Calculated properties

| Crystal | Space group | Method | Remark | E_f [eV/atom] |
|---|---|---|---|---|
| CuHg2GaS4 | I-4 | DFT-HSE06 | - | -0.49 |
| ordered Sn0.1Ge0.3Si0.6 | I-4m2, no. 119 | DFT-PBEsol | - | 0.06 |
| TaV3Ga2C2 (tantalum vanadium gallium carbide) | P3m1, no. 156 | DFT-HSE06 | - | -0.62 |
| Y6SnGeC2 | Fm-3m, no. 225 | GAM | - | -0.23 |
| MgSc3O (magnesium scandium oxide) | Pm-3m, no. 221 | TM | - | -1.29 |
| ScAlPAs | Cm, no. 8 | DFT (LDA) | - | -0.68 |
| Ni2AgSn2 | P3m1 | DFT-HSE06 | doubtful: it includes the strain energy of another functional's geometry | -0.18 |
| Ge2Sn3S4Se6 | P3m1, no. 156 | rev-vdW-DF2 | doubtful: it relaxed to a cell whose proportions differ from the given one's by over 8% | -0.27 |
| tetragonal YNbO4 | I41/a | DFT (LDA) | doubtful: it includes the strain energy of another functional's geometry | -3.59 |
| CsRbS | P42/mmc | DFT-r2SCAN | - | -1.21 |
| W2VSi2 (tungsten vanadium silicide) | P4/mbm, no. 127 | AM05+SOC | doubtful: it includes the strain energy of another functional's geometry | -0.20 |
| PdNiAuIn | Pmmm | DFT-HSE06 | - | -0.33 |
| Cs4Sr4AsPBi2 | I4mm, no. 107 | DFT-r2SCAN | - | -0.92 |
| Zr3O (zirconium oxide) | R-3c, no. 167 | DFT (LDA) | doubtful: it includes the strain energy of another functional's geometry | -1.60 |
| Cu2MnGeS2Te2 | Fmm2, no. 42 | SevenNet-l3i5 (machine-learned potential) | - | -0.24 |
| Ba2MgPd | R3m | DFT-r2SCAN | - | -0.34 |